First-principles data

ωB97M-V//ωB97X-D3(BJ) predicts that gaseous AsMe2(OtBu) (name: (tert-butoxy)dimethylarsine) (remark: the ion is at best metastable) has a As 4p share of the extra electron's orbital in the relaxed anion of 68 %, a O 2p share of the extra electron's orbital in the relaxed anion of 19 %, a H 1s share of the extra electron's orbital in the relaxed anion of 5 % and a root-mean-square radius of the extra electron's orbital in the relaxed anion of 2.1 Å.